Simulation summary

## Pb3SnSeTe3 in P4/mmm, tetragonal
GFN1-xTB (tight binding) results
GH: 50.95 GPa
aggregate Young's modulus Y (VRH): 130.3 GPa
C11: 171.5 GPa
C12: 141.2 GPa
C13: -14.60 GPa
C33: 317.9 GPa

## BaGeO3 in R-3, rhombohedral, -0.5% biaxial strain in the (11-20) plane
r²SCAN results
lowest zone-center optical phonon frequency (negative if imaginary): 99.48 1/cm
direction-averaged optical dielectric constant: 3.856
static refractive index n(0) averaged over directions: 1.964
measured: unstrained BaGeO3 (hexagonal): refractive index 1.726 (at 589 nm, greatest principal value)

## TaZrC in P3m1, trigonal
PET-OMAD-S (machine-learned potential) results
remark: without LO-TO splitting
highest phonon wavenumber at q = 0 (without LO–TO splitting): 609 1/cm

## Zr2TiSn in P4/mmm, tetragonal
r²SCAN results
density of states within about 0.2 eV of the Fermi energy: 1.069 states/eV per atom
average Fermi velocity: 2.702 10⁵ m/s
Drude plasma energy ħω_p averaged over directions: 3.528 eV
bare in-plane plasma frequency ωp,ab: 3.486 eV
Drude plasma frequency for light polarized along c: 3.609 eV
mean ρ0 × λ over crystal directions: 13.70 10⁻¹⁶ Ω m²